DFT results

According to DFT-r2SCAN, the titanium scandium nitride Ti6Sc2N (P-3m1) (remark: doubtful: the average over energy may be far from the value at the Fermi level itself, and can even change the other way) has a density of states within about 0.2 eV of the Fermi level of 0.952 states/eV per atom.
According to DFT-HSE06, ordered In0.2Ga0.2Al0.6Sb (R3m) (under biaxial strain of +3% in the (0001) plane) has a lattice constant a of 4.547 Å, a lattice constant c of 53.26 Å, a density of 4.567 g/cm³, a mean distance to the nearest neighbour of 2.693 Å, a shortest distance from In to its first shell of neighbours of 2.806 Å and a longest distance from In to its first shell of neighbours of 2.833 Å.
At the DFT-r2SCAN level, the Sc-Fe-Co compound Sc2FeCo3 (R-3m) (under biaxial strain of -1.6% in the (0001) plane) shows a net moment of 0.85 μB/atom.
At the DFT-r2SCAN level, the lead tin selenide PbSn2Se3 (P-3m1) shows an energy of formation of -0.50 eV/atom.